With r2SCAN+rVV10, we obtain for a Ga atom occupying a Ti lattice site in ZrTiSe4 in P2/m, no. 10 (1/4 substitution) a lattice constant a of 6.046 Å, a cell length b of 3.694 Å, a length of lattice vector c of 6.384 Å, an average nearest-neighbor distance at the 6-coordinate dopant site of 2.619 Å and a lattice volume change on a per-atom basis of -0.296 %.
Calculations on SrZnSi in P63/mmc with r²SCAN yield a D(E) averaged from about 0.4 eV below to about 0.4 eV above E_F of 0.220 states/eV per atom.
Calculations on a sheet of NbMo4SSe9 in Cm, no. 8 (1-layer-thick film) with r²SCAN (remark: doubtful: it includes the strain energy of another functional's geometry) yield a formation enthalpy of -0.79 eV atom⁻¹.
Calculations on a Cl atom occupying a Se lattice site in Zr3Ti3CoSe2 in P-62m, no. 189 (16.7% Cl doping) with HSE06 yield a D(E) averaged from about 0.4 eV below to about 0.4 eV above E_F of 0.488 states/eV per atom.
Calculations on a neutral Se monovacancy (next to 2 Al and 1 Ga) in GaAlSSe2 in Cc, no. 9 (30 atoms per supercell) with HSE06 yield an average outward relaxation of the first-neighbor shell around the defect of -0.160 Å and a maximum host-atom displacement of 0.859 Å.
Calculations on WTa4Nb2 in Cm, no. 8 with r²SCAN yield an avg. distance from Nb to its 8 NNs of 2.839 Å and an avg. distance from Ta to its 8 NNs of 2.854 Å.
Calculations on a Ga atom occupying a Sn lattice site in ScCuSnSe2Te in Cmcm, no. 63 (1/6 substitution) with PBEsol yield a D(E) averaged from about 0.4 eV below to about 0.4 eV above E_F of 0.185 states/eV per atom.
Calculations on Te substituting for Ta in Ta2VO6 in P42/mnm (1 in 8) with HSE06 (remark: not the ground state) yield a calculated largest E_g near the Fermi energy of 0.424 eV, a calculated gap between the highest occupied and lowest unoccupied levels of 0.268 eV, a total magnetic moment per cell of 11 Bohr magnetons and a highest spin moment of any atom of 2.538 Bohr magnetons.
With r2SCAN+rVV10, we obtain for a neutral Ni-on-Nb antisite (site 2 of 2) in Nb3Ni5Sb5 in C2 (26-atom cell, from the pure elements) an E_f of 2.59 eV.
With LDA, we obtain for a (110) slab of AuAl in P4/nmm, no. 129 (thickness t = 10.0 Å) an electron work function of 4.76 eV.
With LDA, we obtain for Ag5Cu2Au in Pmm2 (remark: doubtful: it includes the strain energy of another functional's geometry) a formation enthalpy of 0.05 eV atom⁻¹.
With PBEsol, we obtain for a neutral Mg-on-Ga antisite defect (site 1 of 2) in MgZrGa6 in P4/mmm, no. 123 (32-atom supercell, elemental reference states) an E_f of 0.12 eV.
With SevenNet-l3i5 (machine-learned potential), we obtain for In3GaAsSb3 in R3m a minimum optical phonon frequency ω_min at the Γ point (imaginary modes negative) of 26.63 cm-1.
Calculations on Zr3Hf2TiPd6 in Cmmm, no. 65 with r²SCAN yield a formation enthalpy of -0.60 eV atom⁻¹.
Calculations on Ba2Ga2O5 in C2/m, no. 12 with MACE-MPA-0 (machine-learned potential) yield a formation enthalpy of -2.34 eV atom⁻¹.
With r2SCAN+SOC, we obtain for AuZn in P213 (remark: doubtful) a D(E) averaged from about 0.2 eV below to about 0.2 eV above E_F of 0.246 states/eV per atom.
Calculations on a (11-20) film of GaAl3P3As (thickness: approx. 10 Å, indexing: ordered cell, substitution: N for outermost As) with LDA yield an electron affinity of 3.95 eV.
Calculations on Sr4Ca4Si3Ge in I4mm, no. 107 with PBEsol yield a formation enthalpy of -0.47 eV atom⁻¹.
Calculations on Ta3Nb3Pt2 in R32, no. 155 with PBEsol yield a cell volume per atom of 16.9 Å³ per atom.
With v2-sregTM, we obtain for TaNi3 in Pm-3n, no. 223 a D(E) averaged from about 0.4 eV below to about 0.4 eV above E_F of 0.864 states/eV per atom.
With vdW-DF-C09, we obtain for a (11-20) slab of CoPdNi5 in R3m, no. 160 (thickness t = 5.0 Å) an electron work function of 4.47 eV.
Calculations on a Cl atom occupying an O lattice site in Sr3ScCrO6 in R-3c, no. 167 (1/24 substitution) with r2SCAN+rVV10 (remark: not the ground state; doubtful: it includes the strain energy of another functional's geometry) yield a substitutional energy of 4.22 eV.
Calculations on SrCa2N2 in P-3m1, no. 164 with mBEEF yield a hole effective mass (harmonic mean over directions) of 1.554 mₑ.
With PBEsol, we obtain for a neutral Ta monovacancy in TaTi3C4 in Cmmm, no. 65 (48 atoms per supercell) a D(E) averaged from about 0.4 eV below to about 0.4 eV above E_F of 0.238 states/eV per atom.